DFT results

crystal & space group & case & theory & remark & result \\
\hline
gallium nitride & - & Va$_\text{Ga}$-Sc$_\text{Ga}$, charge -1, spin 1, about Cs symmetry & PBEsol on HSE06 geometries & - & net unpaired spin on all gallium atoms combined 0.01 electrons; net unpaired spin on all nitrogen atoms combined 1.98 electrons; net unpaired spin on all scandium atoms combined 0.01 electrons \\
β-Ga2O3 & C2/m & Mg on Ga's site next to interstitial Ga, charge +1, spin 1/2, on the Ga site with 6 O at a mean 2.00 Å, about C1 symmetry & PBEsol on HSE06 geometries & this charge is never the stable one & net unpaired spin on all gallium atoms combined 0.46 electrons; net unpaired spin on all magnesium atoms combined 0.00 electrons; net unpaired spin on all oxygen atoms combined 0.54 electrons \\
IGZO & No. 10 & Mg$_\text{Zn}$-Li$_\text{Zn}$, Ga and Zn ordered in rows, charge +1, spin 1, about Cs symmetry & r²SCAN on HSE06 geometries & - & net unpaired spin on all gallium atoms combined -0.03 electrons; net unpaired spin on all indium atoms combined -0.01 electrons; net unpaired spin on all lithium atoms combined -0.01 electrons; net unpaired spin on all magnesium atoms combined 0.00 electrons; net unpaired spin on all oxygen atoms combined 2.02 electrons; net unpaired spin on all zinc atoms combined 0.03 electrons \\
gallium phosphide & - & H$_\text{i}$-Si$_\text{Ga}$, charge +1, spin 1/2, about C3v symmetry & PBEsol on HSE06 geometries & this charge is never the stable one & net unpaired spin on all gallium atoms combined 0.13 electrons; net unpaired spin on all hydrogen atoms combined 0.14 electrons; net unpaired spin on all phosphorus atoms combined 0.53 electrons; net unpaired spin on all silicon atoms combined 0.20 electrons \\